With HSE06, we obtain for the (110) facet of ytterbium(II) bromide [Pnnm, #58] (d_slab = 9.3 Å) (remark: doubtful: two programs disagree under PBEsol; 4f levels left out) a calculated band gap of 5.43 eV.

Calculations on the (110) facet of MnRuCoSi [F-43m, #216] (d_slab = 8.1 Å) with PBEsol yield a calculated band gap of 0.00 eV.

Calculations on VNiSi [Pnma] with BEEF-vdW yield a calculated band gap of 0.00 eV.

Calculations on La6IrCo [R-3, #148] with PBEsol yield a calculated band gap of 0.00 eV.

Calculations on the (001) facet of HfW2TiO8 [Immm, #71] (d_slab = 3.4 Å) with BEEF-vdW yield a calculated band gap of 0.00 eV.

Calculations on CaPdTeO6 [P312] with PBEsol+DMFT yield a calculated band gap of 2.52 eV.

Calculations on the (10-10) facet of Ru3Ir [P6_3/mmc, #194] (d_slab = 9.3 Å) with HISS yield a calculated band gap of 0.00 eV.

Calculations on SnGe3Se3Te [Cm, #8] with PBEsol yield a calculated band gap of 0.25 eV.